Simulation summary

tetragonal Ta2MnFeIr2Al2 in P-4m2, tetragonal by HSE12 => net magnetic moment 0.13 μB/atom
tetragonal FeRh4ZnSn2 in P4/mmm, tetragonal by DFT (PBEsol) (remark: not the ground state) => net magnetic moment 0.49 μB/atom
orthorhombic Co4Pt3 in Imm2, orthorhombic by GAM => net magnetic moment 1.25 μB/atom
rhombohedral Fe2Te3 in R-3, rhombohedral by DFT (PBEsol) => net magnetic moment 0.43 μB/atom
tetragonal Cs2RhCl5 in P4/mmm, tetragonal by AM05 => net magnetic moment 0.04 μB/atom
trigonal Nb3Mn5Co3Zn in P3m1, trigonal by DFT-LDA => net magnetic moment 0.00 μB/atom
Ir3Fe3Ni in Cmcm by TM => net magnetic moment 0.00 μB/atom
MnFeGe2 in P4/mmm, P4/mmm order with 33% unlike pairs by DFT (PBEsol) => net magnetic moment 0.17 μB/atom